Calculated properties

Q: What does transition-state theory on RPBE with r2SCAN+rVV10's prefactor give for an individual Ir atom on the (0001) surface of Re (remark: the same calculation in r2SCAN+rVV10 missed its lab check on barriers)?
A: The hopping rate per path in the easiest direction at 25 °C is 8.3 s⁻¹, the hopping rate per path in the easiest direction at 100 °C is 1700 s⁻¹, the hopping rate per path in the easiest direction at 250 °C is 750000 s⁻¹ and the hopping rate per path in the easiest direction at 400 °C is 2.2e+07 s⁻¹.